Computed values

Compound & Space group & Theory & Result \\
\hline
Li$_{4}$CuNBr$_{2}$ & Immm, No. 71 & DFT (r2SCAN) & n(Cu 3d) per atom summed over filled states 9.6; normalized first moment of the occupied Cu 3d projected density of states about the VBM -2.54 eV; n(N 2p) per atom summed over filled states 4.9; normalized first moment of the occupied N 2p projected density of states about the VBM -3.15 eV; n(Br 4p) per atom summed over filled states 5.7; normalized first moment of the occupied Br 4p projected density of states about the VBM -4.98 eV \\
CaSc$_{2}$S$_{4}$ & Cmcm, No. 63 & DFT (r2SCAN) & n(Sc 3d) per atom summed over filled states 1.6; n(S 3p) per atom summed over filled states 5.0; normalized first moment of the occupied S 3p projected density of states about the VBM -2.27 eV \\
CsK$_{2}$Cd$_{2}$Cl$_{7}$ & I4/mmm, No. 139 & r2SCAN+rVV10 & n(Cs 5p) per atom summed over filled states 6.0; normalized first moment of the occupied Cs 5p projected density of states about the VBM -5.95 eV; n(K 3p) per atom summed over filled states 6.0; normalized first moment of the occupied K 3p projected density of states about the VBM -11.55 eV; n(Cd 4d) per atom summed over filled states 10; normalized first moment of the occupied Cd 4d projected density of states about the VBM -6.61 eV \\
Ca3La3(BO3)5 & P63mc & DFT (r2SCAN) & n(La 5d) per atom summed over filled states 1.1; normalized first moment of the occupied La 5d projected density of states about the VBM -2.97 eV; n(La 4f) per atom summed over filled states 0.2; normalized first moment of the occupied La 4f projected density of states about the VBM -2.02 eV; n(B 2p) per atom summed over filled states 1.0; normalized first moment of the occupied B 2p projected density of states about the VBM -4.27 eV \\